{"formula": "clean Ru(0001) surface versus an a-Al2O3 surface with 7.2 OH groups per nm²", "case": "initial uptake of trimethylaluminium after the inhibitor aniline (100 Pa; a layer with a one-molecule gap in each cell wherever it stays), under 10 Pa of precursor", "xc": "transition-state theory on rev-vdW-DF2//r²SCAN+rVV10 (no better than guessing on published processes)", "remark": "this method missed its lab check on sticking probabilities; first steps on ideal surfaces, not a film's selectivity; one patch of a glass that a learned potential made; the slab has a lower form; this approach missed its lab check on selectivity; uptake on Ru(0001) may be too high", "log10 of the uptake rate on Ru(0001) over that on Al2O3 (150 °C)": 0.0, "log10 of the uptake rate on Ru(0001) over that on Al2O3 (250 °C)": 0.0, "log10 of the uptake rate on Ru(0001) over that on Al2O3 (350 °C)": 0.0}